{"compound": "gas-phase reaction Nb(OH)3F2 + H2O → Nb(OH)4F + HF", "method": "collision-limit rate theory on ωB97M-V//ωB97X-D3(BJ)", "remark": "this method missed its lab check on rates; no saddle was found, and the real rate may be far lower", "log10 of the upper-bound bimolecular rate constant in cm³/(molecule·s) at 100 °C (high-pressure limit)": -15.3, "log10 of the upper-bound bimolecular rate constant in cm³/(molecule·s) at 200 °C (high-pressure limit)": -14.1, "log10 of the upper-bound bimolecular rate constant in cm³/(molecule·s) at 300 °C (high-pressure limit)": -13.3, "log10 of the upper-bound bimolecular rate constant in cm³/(molecule·s) at 400 °C (high-pressure limit)": -12.7}
{"compound": "ordered AlSb0.125As0.875", "space_group": "F-43m", "system": "substitutional Ag impurity at the Al site, ordered alloy, 16e site, CN = 4 (As), mean bond 2.48 Å", "method": "DD-RSH-CAM", "remark": "may be too deep", "ZPL of the conduction-band-to-defect transition (initial charge state -1) [eV]": 0.80, "Franck–Condon relaxation energy on electron trapping by the -1 charge state [eV]": 0.12, "average phonon energy for electron capture in charge state -1 [meV]": 36, "lower limit of the Huang-Rhys parameter for electron capture at q = -1": 3.2, "classical ΔEb for nonradiative electron capture at charge -1 [eV]": 1.00, "emission peak energy for radiative electron capture in charge state -1 [eV]": 0.69}
{"compound": "V_O–H complex near the a-Al2O3/β-Ga2O3(-201) interface", "system": "distance from interface 1 into the amorphous Al2O3: 3.1 Å", "method": "HSE", "remark": "one site in one model", "net magnetic moment (spin only) in charge state +1 [μ_B]": 0.00, "shortest bond length of the H atom, to Al, charge state +1 [Å]": 1.730, "partial charge of the hydrogen atom from intrinsic atomic orbitals, charge state +1 [e]": -0.28}
{"compound": "bare Cu(111)", "system": "O atom (bonded to 3 Cu of the surface) of the adsorbed product of the step OH* → O* + H* (earlier: OH is adsorbed alone), coverage 1.14 per nm²", "method": "PBEsol ΔSCF on r2SCAN+rVV10 geometries", "remark": "not checked against measurements; the product may have lower forms", "XPS chemical shift of O 1s vs. O bonded to 2 H in H2O(g) (adsorbate-free surface work function added) [eV]": -5.97}
{"compound": "monoclinic HfO2", "space_group": "P21/c", "system": "In on Hf's site next to Nb on Hf's site, charge +1, spin 1/2, about C1 symmetry, nucleus: O with 2 Hf at 2.14 to 2.23 Å and 1 In at 2.21 Å, with the most spin", "method": "PBEsol on HSE06 geometries", "¹⁷O Fermi contact term [MHz]": -19.2, "¹⁷O dipolar hyperfine coupling T (A∥ = a_iso + 2T) [MHz]": -73.2, "¹⁷O quadrupole coupling constant [MHz]": -6.95, "net unpaired spin inside the atomic Voronoi polyhedron [electrons]": 0.504}
{"compound": "bare Co(0001)", "system": "F atom (bonded to W, and to Co of the surface; F-W 1.99 Å, F-surface Co 2.09 Å; one of 2 alike) of intact adsorbed WF6, coverage 1.19 per nm²", "method": "RPBE ΔSCF on r2SCAN+rVV10 geometries", "remark": "not checked against measurements; partly dissociated, with a bond stretched by over 18%", "F 1s BE shift (after adding the work function of the surface without adsorbates, reference: F attached to W in WF6 vapor) [eV]": -4.36}
{"compound": "cubic gallium(III) arsenide", "system": "substitutional N impurity at the As site neighboring a vacancy on the As sublattice, net charge +3 e", "method": "r²SCAN", "Bader charge on a single Ga atom at 1.6 Å from the defect centre [e]": 0.87, "2-atom average of the Ga net atomic charge (Bader) at 2.9 Å from the defect center [e]": 0.87, "2-atom average of the As net atomic charge (Bader) at 3.4 Å from the defect center [e]": -0.66, "2-atom average of the Ga net atomic charge (Bader) at 3.6 Å from the defect center [e]": 0.61, "Bader charge on a single Ga atom at 4.0 Å from the defect centre [e]": 0.82, "2-atom average of the As net atomic charge (Bader) at 4.4 Å from the defect center [e]": -0.65}
{"compound": "NH2-functionalized reconstructed α-cristobalite SiO2(101) after adsorbing 2.5 HF per square nanometre", "system": "1.63 nm² supercell", "method": "r2SCAN+rVV10", "remark": "the surface is metastable, as it has a lower form", "mean atoms-in-molecules (AIM) charge by Bader partitioning for added H with N coordination number 1 [e]": 0.37, "mean H-N bond length for added H bonded to 1 N [Å]": 1.014}
{"compound": "reaction Rh(C2H4)2(acac)* → Rh(C2H4)(acac)* + C2H4* on Rh(211) precovered with 7.9 O per nm²", "system": "1.78 nm² cell, acac: acetylacetonate", "method": "RPBE//rev-vdW-DF2", "remark": "the surface itself rearranges; any barrier to entering the layer is left out; DFT didn't follow the whole path", "transition-state energy referenced to the vapor-phase reactant [eV]": 2.29}
{"compound": "zircon-type hafnium orthosilicate", "system": "substitutional Ti impurity at the Hf site neighboring a vacancy on the Si sublattice, charge -3, spin 1/2, about Cs symmetry, nucleus: Hf with 8 O at 1.97 to 2.40 Å, 2.12 Å from the atom with the most spin", "method": "r2SCAN on HSE06 geometries", "remark": "the isotropic part lacks core polarization", "isotropic component of the ¹⁷⁷Hf hyperfine tensor [MHz]": -0.32, "¹⁷⁷Hf anisotropic hyperfine parameter b (A∥ = a + 2b) [MHz]": 1.39}
{"compound": "Al(CH3)2Cl* → Al(CH3)2* + Cl* step on Al-terminated Al3Ti(110) at a CH3CH(CH3)O precoverage of 3.6 nm⁻²", "system": "supercell area of 1.4 nm²", "method": "r2SCAN+rVV10//rev-vdW-DF2", "remark": "the same calculation in rev-vdW-DF2 missed its lab check on clean surfaces' barriers; the saddle has no imaginary mode on a rigid slab; the layer rearranges into a higher form than its reference, and a lower one may exist; it binds differently on the clean surface; the clean surface's value is doubtful", "ETS(covered) − ETS(clean), both relative to the gas phase [eV]": 0.66}
{"compound": "aqueous cleavage of the Si-H bond of Si(OH)-H at an edge of a ten-atom, H-capped silicon cage mimicking a (100) face, by NH2O⁻", "system": "microsolvated by 3 extra waters, 1 mol/L etchant, associative route", "method": "ωB97M-V/C-PCM//B3LYP-D4", "remark": "this method missed its lab check", "relative Gibbs energy of the pre-reactive complex (25 °C, separated reactants as zero) [kJ/mol]": -28.2, "Gibbs free energy of the first transition state (Si-O bond formation and H transfer) relative to the separated reactants at 25 °C [kJ/mol]": 16.1, "ΔGIM relative to the sum of the isolated reactants (adduct intermediate, T = 25 °C) [kJ/mol]": -18.0, "relative Gibbs free energy of transition state 2 at 25 °C (Si–H bond cleavage plus 2 H transfers, separated reactants = 0) [kJ/mol]": 25.7, "Gibbs free energy of the product complex relative to the separated reactants at 25 °C [kJ/mol]": -100.1}